{"compound": "orthorhombic NiSi (nickel silicide)", "space_group": "Pnma, #62", "system": "V_Si–O complex, O adjacent to 1 Si and 3 Ni", "method": "PBEsol on rescaled r2SCAN geometries", "remark": "not checked against measurements", "binding energy of interstitial O to the vacancy (positive if they attract, without zero-point energy) [eV]": 1.10, "binding energy of interstitial O to the vacancy (positive if they attract, with zero-point energy from r2SCAN) [eV]": 1.11}
{"compound": "cubic NiSi2 (nickel silicide)", "space_group": "Fm-3m, #225", "system": "V_Ni–O complex, O adjacent to 2 Si", "method": "r2SCAN meta-GGA", "remark": "not checked against measurements", "binding energy of interstitial O to the vacancy (positive if they attract, without zero-point energy) [eV]": 1.10, "binding energy of interstitial O to the vacancy (positive if they attract, with zero-point energy) [eV]": 1.11}
{"compound": "tetragonal Ta4N5 (tantalum nitride)", "space_group": "I4/m, #87", "system": "V_Ta–O complex, O environment: 3 Ta + 1 N, off-lattice host N", "method": "r2SCAN meta-GGA", "remark": "not checked against measurements", "binding energy of interstitial O to the vacancy (positive if they attract, without zero-point energy) [eV]": 0.63, "binding energy of interstitial O to the vacancy (positive if they attract, with zero-point energy) [eV]": 0.66}